Calculated properties

C₄H₁₄N₂O₆S₂Zn (space group #15) by r²SCAN+rVV10 => electron band mass 4.10 mₑ
Cd₂Cl₉Cs₃Mg (space group #164) by r²SCAN+rVV10 => ΔE(VB1–VB2) 0.00 eV
AgAuIrLa₂ (space group #129) by DFT (r2SCAN) => volume 25.2 Å^3/atom
Ca3MnAl3Si2 (space group P-62m) by DFT (r2SCAN) => avg. Im ε_inter for λ from 800 to 2500 nm 22
CsH₃O₆P₂ (space group #2) by DFT (r2SCAN) => average Bader volume per Cs atom 37.6 Å³, average Bader volume per H atom 1.2 Å³, average Bader volume per P atom 5.7 Å³, average Bader volume per O atom 18.9 Å³
CoP2 (space group Pnnm) by DFT (r2SCAN) => CIELAB lightness L* 71, CIELAB a* (+ red, − green) 1, yellowness (b*) -3, C*ab 3
BaPRh (space group #64) by DFT (r2SCAN) => ωp 2.29 eV, vF,rms 2.45 ×10⁵ m/s, ρλ 26.8 ×10⁻¹⁶ Ω m², lowest plasma frequency ωp 1.65 eV, maximum plasma energy ħω_p 2.59 eV, ρλ product along the best axis 22.7 ×10⁻¹⁶ Ω m²
O₈P₂SnTi (space group #11) by r²SCAN+rVV10 => electron band mass 9.20 mₑ
FeMo₂Ni₃ (space group #194) by DFT (r2SCAN) => magnetic moment on the molybdenum atom 0.32 μ_B, magnetic moment on the iron atom 2.98 μ_B, magnetic moment on the nickel atom 0.79 μ_B
AgBaF₆Ga (space group #149) by DFT (r2SCAN) => Ag-site Vzz 6.04 ×10²¹ V/m², silver electric field gradient (EFG) asymmetry parameter 0.00, Ba-site Vzz -1.03 ×10²¹ V/m², barium electric field gradient (EFG) asymmetry parameter 0.00, Ba quadrupolar coupling constant CQ (absolute value) 5.88 MHz, highest ν_NQR(Ba) 2.94 MHz
CaCuIrO₅ (space group #1) by DFT (r2SCAN) => net spin magnetic moment including spin–orbit interaction 0.84 μB per formula unit
Ta6WFe (space group I4/mmm) by DFT (r2SCAN) => max. atomic-sphere spin moment ms 1.77 μ_B
Ag7Te2S2 (space group C2/m) by DFT (r2SCAN) => average Bader volume per Ag atom 20.9 Å³, average Bader volume per Te atom 31.5 Å³, average Bader volume per S atom 22.2 Å³
WCoP (space group Pnma) by DFT (r2SCAN) => average Bader volume per W atom 13.3 Å³, average Bader volume per Co atom 9.8 Å³, average Bader volume per P atom 12.8 Å³
B₄Cr₃ (space group #71) by DFT (r2SCAN) => mean net atomic charge of Cr from Bader analysis 0.96 e, mean net atomic charge of B from Bader analysis -0.72 e
Mn₂O₆RaSr (space group #194) by r²SCAN+U => nearest-neighbour Mn–O distance 1.90 angstrom, nearest-neighbour Sr–O distance 2.80 angstrom, nearest-neighbour Ra–O distance 2.82 angstrom